Calculated properties

Task: estimate the TM result for tetragonal La2GaTe (space group P4/mmm).
Answer: density of electronic states g(E) within roughly 0.2 eV on either side of the Fermi level 0.776 states/eV per atom and average Fermi velocity 3.310 10⁵ m/s

Task: estimate the HISS result for tetragonal Ti2TaNbC4 (space group P4mm).
Answer: volume per atom 10.5 Å^3/atom

Task: estimate the PET-OMAD-S (machine-learned potential) result for orthorhombic GaAl2B2N5 (space group Imm2).
Answer: volume per atom 8.6 Å^3/atom

Q: What does RPA@r²SCAN give for tetragonal B3P2Sb (space group P-4m2)?
A: The E_form is -0.14 eV/atom.